compound	system	theory	remark	quadrupole coupling C_Q of ⁷¹Ga [MHz]	field-gradient asymmetry η
low-density a-InGaZnO4 model with ρ = 5.24 g·cm⁻³	Ga atom (bonded to 3 O and 1 H; to 4 O without the defect; 1.90 Å from the defect) at an O vacancy holding two H (charge +2; as one H on metal and a hydroxyl; the missing O was bonded to 2 Ga and 1 Zn; nearest metals Ga at 1.7 Å, Ga at 1.9 Å, In at 4.0 Å, Ga at 4.0 Å and Zn at 4.2 Å)	r2SCAN	such values missed their lab check; a learned potential made the glass	39.1	0.15